DFT-HSE06 run on Ca2 Mn1 O4 (I41/acd, tetragonal), (101) surface, outermost layer O, subsurface CaO and Mn, from the bulk band edges finished: electron affinity (EA) = 4.04 eV
r2SCAN+rVV10 with HSE06 band edges run on ordered Mg0.2Cd0.8Se (I-4, tetragonal), substitutional N impurity at the Se site (N_Se), Wyckoff site 8g, x = 0.1, y = 0.8, z = 0.76, growth conditions minimizing the defect's E_form finished: formation energy (charge +2, Fermi level at VBM) = 3.35 eV, formation energy (charge +1, Fermi level at VBM) = 3.35 eV, formation energy (charge 0, Fermi level at VBM) = 3.37 eV, formation energy (charge -1, Fermi level at VBM) = 3.71 eV
DFT-r2SCAN run on Si1 V2 (Pnma, orthorhombic), (101) surface, outermost layer Si, subsurface V finished: vacuum work function = 4.29 eV
DFT-HSE06 run on ordered Zr0.5Ti0.5O2 (P2/c, monoclinic), substitutional Al impurity at the Ti site (Al_Ti) (remark: further charges may be stable) finished: (+/−) CTL above the VBM = 1.05 eV, (+/−) CTL below the CBM = 3.70 eV